SrNi2Ge2 (space group I4/mmm) by PBE => average volume per atom 18.2 Å³/atom
beta1-trinickel silicide by r2SCAN+rVV10 => bulk modulus K 242 GPa
InGa2As2Sb (space group P3m1) by r2SCAN => average volume per atom 26.8 Å³/atom
Si5CGe4 (space group R3m) by GFN1-xTB (tight binding) => average volume per atom 20.6 Å³/atom